DFT results

At the HSE06 level, substitutional fluorine on the carbon site adjacent to substitutional phosphorus on the silicon site in 4H-SiC (charge-state-specific ground-state geometry) (remark: not checked against measurements) shows a ΔE<sub>f</sub> (q = 0) at a hydrostatic volume change ΔV/V<sub>0</sub> = -1.5% of 117 meV, a ΔE<sub>f</sub> (q = 0) at a hydrostatic volume change ΔV/V<sub>0</sub> = +1.5% of -122 meV and a formation energy at +1% strain under [100] uniaxial stress relative to the unstrained crystal, charge state 0, energetically most favourable orientation of -77 meV.